Simulation summary

Crystal; System; Theory; Remark; Relaxation energy in charge state 0, from the equilibrium geometry of charge state -1 [eV]; Mean number of phonons emitted (Huang–Rhys factor) on relaxing in charge state 0 from the charge -1 geometry; Effective vibrational quantum ħΩ at charge 0 along the generalized coordinate Q between charge states 0 and -1 [meV]; Relaxation energy in charge state -1, from the equilibrium geometry of charge state 0 [eV]; Mean number of phonons emitted (Huang–Rhys factor) on relaxing in charge state -1 from the charge 0 geometry; Effective vibrational quantum ħΩ at charge -1 along the generalized coordinate Q between charge states 0 and -1 [meV]
diamond cubic Si; Zn_Si–Zn_Si, net spin moment: 2 μB for charge 0, 1 μB for charge -1; DD-r2SCAN; "the spin is unsure; such values missed their lab check"; 0.05; 2.3; 22; 0.05; 2.2; 22